Computed values

Cd on In's site next to a vacancy of P in zinc-blende InP [F-43m] (charge +2) was studied in r2SCAN, where its average net Bader charge of 3 phosphorus atoms at a distance of 3.1 Å from the defect centre equals -0.81 e, its average net Bader charge of 3 indium atoms at a distance of 3.9 Å from the defect centre equals 0.76 e, its average net Bader charge of 3 indium atoms at a distance of 4.3 Å from the defect centre equals 0.83 e, its average net Bader charge of 2 phosphorus atoms at a distance of 4.5 Å from the defect centre equals -0.80 e, its average net Bader charge of 3 indium atoms at a distance of 5.1 Å from the defect centre equals 0.82 e and its average net Bader charge of 3 phosphorus atoms at a distance of 5.5 Å from the defect centre equals -0.81 e.
Within r2SCAN, P at a vacancy trap on the Al sublattice of TiAlN₂ [#141] (P-N coordination number 3, one Ti leaves its site to form the antisite Ti_Al) is found to have a Bader charge on P of 1.95 e and a Bader atomic volume of phosphorus of 7.7 Å^3.
Within r2SCAN, P_Ni substitutional defect in amorphous Ni₆₀Nb₄₀ (site average) (remark: a learned potential made the glass) is found to have a Bader charge on the P atom of -1.08 e, a volume of the Bader basin of P of 15.6 Å^3, a magnetic moment per P atom of 0 Bohr magnetons and a separation of the phosphorus atom from its closest neighbor of 2.20 Å.
Within r2SCAN, an extra P atom in amorphous TiB2 (relaxed from the largest voids, mean over sites) (remark: a learned potential made the glass) is found to have a Bader charge of P at the transition state of the easiest hop of -0.92 e, a Bader volume of P at the saddle point of the lowest-barrier hop of 16.8 Å^3, a magnetic moment of P at the easiest hop's saddle of 0 Bohr magnetons and a first-neighbor distance of P at the saddle of the hop with the lowest activation energy of 1.97 Å.
P trapped at a vacancy in Co [P63/mmc] (ferromagnetic, P next to 12 Co) was studied in RPBE, where its Bader charge on P equals -0.56 e, its Bader atomic volume of phosphorus equals 14.0 Å^3, its μ(P) equals 0.01 Bohr magnetons and its total magnetic moment difference M_defect − M_perfect equals -3.2 Bohr magnetons.
The complex formed by an yttrium dopant on a hafnium site and a phosphorus dopant on a silicon site in HfSiO₄ (hafnium(IV) silicate) [#141] (charge -2, atom: P with 3 O at 1.57 to 1.59 Å and 1 Si at 2.30 Å, part of the defect) was studied in r2SCAN, where its P Bader charge q (ground state) equals 2.30 e.
The complex formed by a phosphorus dopant on a carbon site and a gallium dopant on a silicon site in 4H-carborundum [#186] (4H polytype, charge 0, on the C site with 4 Si at 1.89 Å and the Si site with 4 C at 1.89 to 1.90 Å, atom: P with 3 Si at 2.12 to 2.13 Å and 1 Ga at 2.20 Å, part of the defect) was studied in r2SCAN, where its P Bader charge q (ground state) equals -1.85 e.